Simulation summary

compound	space group	case	method	remark	work function [eV]
Y₄RuCu₃	No. 123	(110) face, 12.0 Å thick	DFT (PBEsol)	-	3.41
NbV₄W₅	No. 123	(110) face, 6.5 Å thick	DFT (LDA)	-	4.64
PtPdTeSe3	Pc	(010) surface, 18.0 Å film	DFT (PBEsol)	-	4.73
K₂AlF₆	-	(10-10) surface slab, slab thickness of about 10 Å, indexed in the ordered cell, K atoms nearest the surface replaced with Cs	DFT (PBEsol)	-	6.52
Sc₃Zr₂N₄	No. 166	(10-11) face, 11.0 Å thick	DFT (r2SCAN)	-	3.65
Zr₃TaS₈	No. 166	two-dimensional crystal, 1L	DFT (PBEsol)	-	5.40
VW₂CN₂	No. 187	(11-20) face, 5.7 Å thick	optB88-vdW	-	4.42
Ba2Sc2Sb2P	I4/mmm	(100) surface, 7.4 Å film	r2SCAN+SOC	-	2.89
NbW₂	No. 65	(010) face, 13.5 Å thick	SOGGA	-	4.60
RhNiCuZn	No. 216	(110) face, 10.2 Å thick	vdW-DF-cx	doubtful: the cells may be in different spin or electronic states, so their differences needn't come from the stated change	4.87
WIr₈	No. 139	(001) face, 3.8 Å thick	hybrid DFT (HSE06)	-	5.67
ScNbGe	No. 139	(001) face, 22.2 Å thick	r2SCAN+SOC	-	2.88